Computed values

With isotropic Eliashberg theory in r2SCAN, we obtain for Zr5C4O (#166) a superconducting temperature by isotropic Eliashberg theory of 20.3 K.
Calculations on Cd5ZnO6 (#12) with r2SCAN yield a volume of 12.5 Å³/atom.
Calculations on Cs6SiS4 (#186) with r2SCAN+rVV10 yield a calculated band gap of 0.00 eV.
With r2SCAN, we obtain for Zr3SnO8 (#121) (remark: with a line 83% as strong at 415 cm⁻¹) a strongest infrared line of 521 cm⁻¹.
With Boltzmann equation in r2SCAN+U, we obtain for SrNb4VO12 (#1) (remark: without scattering by spins) a ratio of the best direction's lattice thermal conductivity to the worst's at 300 K by the Boltzmann equation in r2SCAN+U of 1.56, a lattice thermal conductivity in its worst direction at 300 K by the Boltzmann equation in r2SCAN+U of 2.60 W/(m K) and a mean lattice thermal conductivity at 300 K by the Boltzmann equation in r2SCAN+U of 3.43 W/(m K).
With r2SCAN+rVV10, we obtain for MgZn2N2 (P-3m1) a shear modulus of 69 GPa and a Young's modulus of 179 GPa.
With r2SCAN, we obtain for RuTaO4 (C2/m) a shear modulus of 83 GPa and a Young's modulus of 223 GPa.
Calculations on the Zr5CoSb3(11-20) surface (#193) with r2SCAN yield a work function of 3.95 eV.
With r2SCAN, we obtain for the Hf2TcAl(111) surface (#225) a work function of 4.10 eV.
Calculations on MnFeGa (#62) with r2SCAN+DMFT at 600 K with a fixed double counting yield a resistivity's change with a tenth of the assumed scattering rate of 1 %, a paramagnet's power factor at 600 K by DMFT of 0.0 μW/(cm K²) and a paramagnet's electronic thermal conductivity at 600 K by DMFT of 8.2 W/(m K).
With r2SCAN+rVV10, from the optical spectrum, we obtain for Sc5Rh4Si6 (#71) a plasma energy of the free electrons of 2.66 eV.
With r2SCAN, we obtain for Sc2ZrCo (#62) a magnetic moment of 0.00 μB/atom.
With PBEsol, we obtain for the L21 TbCu2In(331) surface a surface energy of 1.49 J/m2.
With a photodiode's simulation (drift-diffusion, with HSE06's gap and AMSET on r2SCAN's bands), we obtain for orpiment (arsenious sulfide) (#14) (remark: for evenly absorbed light, since the calculation absorbs none) a photodiode bandwidth of 1.20 GHz and a saturation current density of 234.4 A/cm².
With r2SCAN+rVV10, we obtain for RbHfSe2 (P-3m1) a density of 6.71 g/cm³, an energy above competing phases of 83 meV/atom, a cohesive energy of 4.67 eV/atom and a states at Fermi level of 0.46 per eV per atom.
Calculations on half-Heusler ScNiSb (F-43m) (temperature: 600, bands: hse06, doping: 19) with Boltzmann transport at a constant relaxation time (r2SCAN's bands fitted to HSE06's, with spin-orbit coupling) yield a Seebeck coefficient with 10¹⁹ holes per cm³ at 600 K from the bands alone of 296 μV/K, a conductivity mass with 10¹⁹ holes per cm³ at 600 K of 0.41 mₑ, a complexity factor with 10¹⁹ holes per cm³ at 600 K of 2.7, a peak power factor with holes at 600 K for 10 fs of 23.5 μW/(cm K²), a peak power factor with holes at 600 K for 10 fs along the best axis of 23.5 μW/(cm K²) and a ratio of the best axis's peak power factor with holes at 600 K to the worst axis's at that doping of 1.0.
Calculations on AgGaTeSe (#9) (temperature: 300) with r2SCAN yield a lattice thermal conductivity in its best direction at 300 K by the Boltzmann equation in r2SCAN of 1.14 W/(m K), a mean lattice thermal conductivity with one isotope of each element at 300 K by the Boltzmann equation in r2SCAN of 1.09 W/(m K), a share of the heat-carrying phonons' scattering that is by four-phonon collisions at 300 K by the Boltzmann equation in r2SCAN of 23.4 %, a free path beyond which half of the heat is carried at 300 K by the Boltzmann equation in r2SCAN of 36.9 nm, a lattice thermal conductivity along a at 300 K by the Boltzmann equation in r2SCAN of 1.13 W/(m K) and a lattice thermal conductivity along b at 300 K by the Boltzmann equation in r2SCAN of 1.03 W/(m K).
With Boltzmann equation in r2SCAN, we obtain for Ba3Nb2O7 (#139) (remark: without scattering by electrons; metallic, and in good metals electrons carry most of the heat; the lattice part leaves out scattering by electrons, so may be too high) an electronic thermal conductivity by Wiedemann Franz at 300 K (r2SCAN) of 36.00 W/(m K), a ratio of the lattice thermal conductivity in r2SCAN at 300 K in the best direction to that in the worst of 2.02, a lattice thermal conductivity in r2SCAN at 300 K in the worst direction of 3.51 W/(m K) and a mean lattice thermal conductivity at 300 K by the Boltzmann equation in r2SCAN of 5.90 W/(m K).
Calculations on the (10-14) surface of Sc3Fe7B2 (R-3m) with r2SCAN yield a surface energy of 2.42 J/m2.
Calculations on Sr2RuTaO6 (C2/m) with r2SCAN yield a formation energy of -2.75 eV/atom.
Calculations on MnP-type platinum monogermanide (#62) with isotropic Eliashberg theory in PBEsol yield a superconducting temperature by isotropic Eliashberg theory of 0.0 K. Experiment gives it a superconducting temperature of 0.4 K (B31).
Calculations on La3GaTe2 (#12) (temperature: 300) with r2SCAN yield a share of the heat-carrying phonons' scattering that is by four-phonon collisions at 300 K by the Boltzmann equation in r2SCAN of 12.3 % and a free path beyond which half of the heat is carried at 300 K by the Boltzmann equation in r2SCAN of 41.3 nm.
With derived from Berry phases for the Born charges (r2SCAN+U), we obtain for pyrophanite (manganese metatitanate) a largest principal Born charge of Ti of 5.72 e.
Calculations on K2Mg2Si2O7 (#162) with r2SCAN yield a volume of 11.3 Å³/atom.
Calculations on alpha-BaZn2As2 with r2SCAN yield a density of 5.99 g/cm³, an energy above competing phases of -113 meV/atom and a cohesive energy of 2.98 eV/atom.
With r2SCAN, we obtain for Pr2NiSn6 (#65) (remark: 4f moments left out) a magnetic moment of 0.00 μB/atom.
Calculations on BeIn2O4 (#62) with r2SCAN yield a volume of 11.8 Å³/atom.
With HSE06, we obtain for MgGe(PO4)2 (C2/m) a calculated band gap of 5.52 eV.
Calculations on Zn2Al2S5 (#5) (temperature: 300, grain: 20) with Boltzmann equation in r2SCAN yield a mean lattice thermal conductivity at 300 K by the Boltzmann equation in r2SCAN of 9.03 W/(m K), a lattice thermal conductivity in its worst direction at 300 K by the Boltzmann equation in r2SCAN of 8.26 W/(m K), a ratio of the best direction's lattice thermal conductivity to the worst's at 300 K by the Boltzmann equation in r2SCAN of 1.26, a mean width of the phonons, as a share of their frequency, at 300 K by the Boltzmann equation in r2SCAN of 1.24 %, a share of the lattice thermal conductivity that is tunnelling between modes at 300 K by the Boltzmann equation in r2SCAN of 1.00 % and a mean lattice thermal conductivity in r2SCAN at 300 K in grains of 20 nm of 1.61 W/(m K).
With r2SCAN+rVV10, we obtain for Mg4Te3Se (P-4m2) a lattice thermal conductivity along a at 300 K by the Boltzmann equation in r2SCAN of 10.79 W/(m K), a lattice thermal conductivity along b at 300 K by the Boltzmann equation in r2SCAN of 10.79 W/(m K), a lattice thermal conductivity along c at 300 K by the Boltzmann equation in r2SCAN of 8.70 W/(m K), a free path beyond which half of the heat is carried at 300 K by the Boltzmann equation in r2SCAN of 94.7 nm, a mean lattice thermal conductivity with one isotope of each element at 300 K by the Boltzmann equation in r2SCAN of 10.57 W/(m K) and a share of the heat-carrying phonons' scattering that is by four-phonon collisions at 300 K by the Boltzmann equation in r2SCAN of 15.8 %.
With r2SCAN, we obtain for SrV4S8 (R3m) a formation energy of -1.19 eV/atom.
With r2SCAN, we obtain for the Hf3O3N2(110) surface (#63) an ionization potential of 5.57 eV.